First-principles data

bare amorphous InGaZnO4, Si atom (in C6H18N3Si; bonded to 3 N, and to O of the surface) of reacted SiH(NMe2)3 (split into C6H18N3Si (on O and Zn) and H (on Ga)), coverage 0.86 per nm² / r2SCAN on r2SCAN+rVV10 geometries (remark: one small patch, and a learned potential made the glass; other products may be lower) / Bader charge on Si in the ground state 3.10 e / Q_Bader of Si (final state, incl. core-hole charge) 3.09 e / screening electrons gained by the adsorbate with the core hole (Bader count, which overstates charge transfer) 0.27
H-covered Si(100)-p(2×1) with all dimers doubly occupied (one H per dimer Si), surface Si atom (bonded to H and 2 Si, and to Cl of the adsorbate; level with the adsorbate-free surface's top heavy atom) beside reacted GeCl4 (split into Cl3Ge (on Si) and Cl (on Si)), surface coverage 0.85 nm⁻² / r2SCAN on r2SCAN+rVV10 geometries (remark: other products may be lower) / Bader charge on Si in the ground state 1.13 e / Q_Bader of Si (final state, incl. core-hole charge) 0.18 e
4H-SiC (space group P63mc), F on C's site next to a vacancy of C, 4H polytype, charge +3, on the C site with 4 Si at 1.89 Å and the C site with 4 Si at 1.88 to 1.90 Å / r2SCAN (remark: the vacancy's electrons may be shared out unevenly) / Bader charge of one Si atom 3.2 Å from the defect center 2.72 e / Bader charge of one Si atom 3.3 Å from the defect center 2.68 e / Bader charge of one C atom 3.4 Å from the defect center -2.71 e / Bader charge of one Si atom 3.5 Å from the defect center 2.18 e / Bader charge of one C atom 3.8 Å from the defect center -2.73 e / ⟨q_Bader⟩ over 2 C atoms at 4.4 Å from the defect centre -2.73 e
quartz (SiO2) (space group P3221, trigonal), substitutional Au impurity at the Si site, in the q = -3 charge state / r2SCAN / Bader charge of one Si atom 3.8 Å from the defect center 3.23 e
β-Si3N4(0001) with 6.0 F and 6.0 NH per nm², surface Si atom (bonded to 4 N; 2.7 Å below the surface's top heavy atom; one of 9 alike) / r2SCAN on r2SCAN+rVV10 geometries / Bader charge on Si in the ground state 3.09 e / Q_Bader of Si (final state, incl. core-hole charge) 3.08 e
Mo(110)-(2×1) with 0.5 ML of O in threefold hollow sites, Si atom (in C3H9Si; bonded to 3 C, and to O of the surface) of reacted SiMe3(OEt) (split into C3H9Si (on O) and C2H5O (on Mo)), surface coverage 0.89 nm⁻² / r2SCAN on r2SCAN+rVV10 geometries (remark: other products may be lower) / Bader charge on Si in the ground state 2.88 e / Q_Bader of Si (final state, incl. core-hole charge) 2.20 e / screening electrons gained by the adsorbate with the core hole (Bader count, which overstates charge transfer) 0.44
pristine Rh(111), Si atom (in Cl2Si; bonded to 2 Cl, and to 3 Rh of the surface; one of 2 alike) of reacted Si2Cl6 (split into 2 × Cl2Si (on Rh) and 2 × Cl (on Rh)), surface coverage 1.01 nm⁻² / r2SCAN on r2SCAN+rVV10 geometries (remark: other products may be lower) / Bader charge on Si in the ground state 2.02 e / Q_Bader of Si (final state, incl. core-hole charge) 1.00 e / screening electrons gained by the adsorbate with the core hole (Bader count, which overstates charge transfer) 1.60
Ta (space group P42/mnm, tetragonal), Si interstitial migration / r2SCAN / Bader charge on Si at the saddle point -1.15 e / m_Si at the TS 0.0 μB / relaxation volume at the saddle point 18.8 Å3 / shortest Si-Ta interatomic distance at the saddle point 2.32 Å
clean CoSi2(111) surface with Si–Co–Si trilayer termination, surface Si atom (bonded to 3 Co and 2 Si, and to Al of the adsorbate; level with the adsorbate-free surface's top heavy atom; one of 3 alike) beside reacted AlHMe2 (split into CH3Al (on Co and Si), H (on Co and Si) and CH3 (on Si)), surface coverage 0.91 nm⁻² / r2SCAN on r2SCAN+rVV10 geometries (remark: other products may be lower) / Bader charge on Si in the ground state 0.19 e / Q_Bader of Si (final state, incl. core-hole charge) -0.66 e / CLS_max − CLS_min for Si 2p3/2 over like atoms (initial state) 0.06 eV
gaseous ethoxytrimethylsilane (SiMe3(OEt)), Si atom (bonded to O and 3 C), free molecule / r2SCAN on r2SCAN+rVV10 geometries / Bader charge on Si in the ground state 2.90 e / Q_Bader of Si (final state, incl. core-hole charge) 2.25 e
bare Ge(100), with buckled dimers (p(2×2)), Si atom (in H2ISi; bonded to 2 H and I, and to Ge of the surface) of reacted SiH2I2 (split into H2ISi (on Ge) and I (on Ge)), coverage 0.78 per nm² / r2SCAN on r2SCAN+rVV10 geometries (remark: other products may be lower; less sure, as electrons probably drifted into a level that the hole pulls down) / Q_Bader of Si (final state, incl. core-hole charge) 0.77 e / screening electrons gained by the adsorbate with the core hole (Bader count, which overstates charge transfer) 0.74
Si-for-Ta substitution in amorphous Ta50C25N25, site average / r2SCAN (remark: a learned potential made the glass) / Si Bader charge 1.74 e / Si Bader volume 8.6 Å3 / magnetic moment per Si atom 0.0 μB / shortest Si–X distance (X = any atom) 1.83 Å
clean (001) face of HfO2 in the monoclinic phase, Si atom (in SiH3; bonded to 3 H, and to O of the surface) of reacted SiH4 (split into SiH3 (on Hf and O) and H (on Hf)), surface coverage 0.95 nm⁻² / r2SCAN on r2SCAN+rVV10 geometries (remark: the surface is metastable, as it has a lower form; other products may be lower) / Bader charge on Si in the ground state 2.78 e / Q_Bader of Si (final state, incl. core-hole charge) 2.17 e / screening electrons gained by the adsorbate with the core hole (Bader count, which overstates charge transfer) 0.34
clean (010) face of orthorhombic NiSi (Pnma, shortest axis b), Si atom (in SiH3; bonded to 3 H, and to 2 Ni and Si of the surface) of reacted SiH4 (split into SiH3 (on Ni and Si) and H (on Si)), surface coverage 0.89 nm⁻² / r2SCAN on r2SCAN+rVV10 geometries (remark: the thin slab distorts; the surface is metastable, as it has a lower form; other products may be lower) / Bader charge on Si in the ground state 1.62 e / Q_Bader of Si (final state, incl. core-hole charge) 0.37 e / screening electrons gained by the adsorbate with the core hole (Bader count, which overstates charge transfer) 1.21
Si0.5Ge0.5(100) with Si–OH and Ge–H on every dimer, alternating sides along the dimer row, surface Si atom (bonded to O, Si and Ge, and to O of the adsorbate; 1.4 Å below the adsorbate-free surface's top heavy atom) beside reacted acetylacetone (enol) (inserted into a surface Ge-Si bond), surface coverage 0.82 nm⁻² / r2SCAN on r2SCAN+rVV10 geometries (remark: one random arrangement of the alloy; other products may be lower) / Bader charge on Si in the ground state 1.69 e / Q_Bader of Si (final state, incl. core-hole charge) 1.13 e
bare, unpassivated (001) surface of the C54 polymorph of TiSi2, surface Si atom (bonded to Si and 3 Ti, and to O and N of the adsorbate; 0.1 Å below the adsorbate-free surface's top heavy atom) beside reacted NO (split into N (on Si and Ti) and O (on Si and Ti)), surface coverage 0.64 nm⁻² / r2SCAN on r2SCAN+rVV10 geometries (remark: the thin slab distorts; the surface is metastable, as it has a lower form; other products may be lower) / Bader charge on Si in the ground state 1.15 e / Q_Bader of Si (final state, incl. core-hole charge) 0.67 e